Formula  Symmetry  Case  Theory  Remark  Result
monoclinic Co2Zr3Si4  C2/m, No. 12  Mo at the Zr position (Mo_Zr) (13-fold site), substitution level 1/9  HSE  -  substitution energy 1.7 eV
gamma-Ag9In4  -  neutral Ag antisite on the In site (Ag_In) (9-fold site), 52-atom supercell, Ag-rich conditions  HSE  doubtful: it includes the strain energy of another functional's geometry  formation energy -0.3 eV
trigonal Hf3MoC2Si2  P3m1, No. 156  neutral missing Hf atom (v_Hf) (site 3 of 3), 32-atom supercell, referenced to the pure elements  SOGGA  doubtful: it includes the strain energy of another functional's geometry  formation energy 5.4 eV
tetragonal LaCuCoP2  I-4m2, No. 119  Lu at the La position (Lu_La), substitution level 1/5  GGA-PBEsol  -  density of states within about 0.4 eV of the Fermi level 0.513 states/eV per atom
tetragonal BeCd3S4(100) surface  I-42m, No. 121  8.4-Å-thick slab  LDA  -  calculated band gap 0.6 eV
orthorhombic GaB3P4  Amm2, No. 38  -  r2SCAN-L  -  energy of mixing from GaP and BP in the P42/mnm structure 187.5 meV/atom
monoclinic CaSn2BiSb  P21/m, No. 11  -  GGA-PBEsol  -  density of states within about 0.4 eV of the Fermi level 0.452 states/eV per atom; energy of mixing from CaSn2Bi2 and CaSn2Sb2 in the Cmcm structure -3.510 meV/atom
AlB3P2As2  P3m1  S substituting for P (site 1 of 2), 1 in 8  TASK  -  density of states within about 0.4 eV of the Fermi level 0.112 states/eV per atom
orthorhombic IrPdGe2(100) surface  Pmn21, No. 31  3.6-Å-thick slab  LDA  doubtful: it includes the strain energy of another functional's geometry  surface energy 1.4 J/m²
tetragonal TiTaNiAu  P4mm, No. 99  Cu at the Ni position (Cu_Ni), substitution level 1/8  HSE  doubtful: it includes the strain energy of another functional's geometry  substitution energy 0.6 eV
triclinic Pb8SeSTe6  P-1, No. 2  -  r²SCAN  -  volume 33 Å³ per atom
trigonal Ta2CN  P3m1, No. 156  -  LDA  -  density of states within about 0.2 eV of the Fermi level 0.617 states/eV per atom; mean Fermi velocity 3.608 10⁵ m/s